formula & symmetry & case & method & remark & result \\
\hline
ZrO2 & P42/nmc & Pb on Zr's site & DD-RSH-CAM & this charge state isn't settled & distance from the Pb atom to its nearest neighbour, O (charge +2) 2.06 Å; displacement of the Pb atom from the lattice site (charge +2) 0.04 Å; distance from the Pb atom to its nearest neighbour, O (charge 0) 2.08 Å; displacement of the Pb atom from the lattice site (charge 0) 0.00 Å; distance from the Pb atom to its nearest neighbour, O (charge -2) 2.40 Å; displacement of the Pb atom from the lattice site (charge -2) 0.00 Å \\
beta-gallium oxide & - & substitutional lead on the gallium site ($\mathrm{Pb_{Ga}}$), Wyckoff position 4i, 6-fold coordinated by O, average bond length 2.00 Å & DFT (r2SCAN) & - & distance from the Pb atom to its nearest neighbour, O (charge +1) 2.09 Å; displacement of the Pb atom from the lattice site (charge +1) 0.07 Å; distance from the Pb atom to its nearest neighbour, O (charge 0) 2.20 Å; displacement of the Pb atom from the lattice site (charge 0) 0.20 Å; distance from the Pb atom to its nearest neighbour, O (charge -1) 2.29 Å; displacement of the Pb atom from the lattice site (charge -1) 0.29 Å \\
HfZrO4 & Cmmm & Pb on Zr's site & DFT (r2SCAN) & - & distance from the Pb atom to its nearest neighbour, O (charge 0) 2.14 Å; displacement of the Pb atom from the lattice site (charge 0) 0.00 Å \\